zinc-blende SiGe, point defect Ni<sub>Si</sub>, an ordered alloy, charge -1, spin 1/2, about Cs symmetry, nucleus: Ge with 1 Ni at 2.29 Å and 3 Si at 2.35 to 2.43 Å, 2.29 Å from the atom with the most spin by HSE06 (remark: not the lowest state that a search found; not HSE06's ground state; the isotropic part lacks core polarization) => ⁷³Ge hyperfine principal value A<sub>1</sub> (ordered by increasing magnitude) 13.6 MHz, intermediate-magnitude principal value of the ⁷³Ge hyperfine tensor 13.6 MHz, largest-magnitude principal value of the ⁷³Ge hyperfine tensor 24.9 MHz
Ge, V<sub>Ge</sub>–Sb<sub>Ge</sub> complex, at the measured lattice, charge -2, spin 1/2, about Cs symmetry, nucleus: Ge with 4 Ge at 2.45 to 2.49 Å, 4.3 Å from the atom with the most spin, mean of 2 alike by HSE06 (remark: probably depends on the cell's size; the isotropic part lacks core polarization) => ⁷³Ge hyperfine principal value A<sub>1</sub> (ordered by increasing magnitude) -5.66 MHz, intermediate-magnitude principal value of the ⁷³Ge hyperfine tensor -5.92 MHz, largest-magnitude principal value of the ⁷³Ge hyperfine tensor -12.2 MHz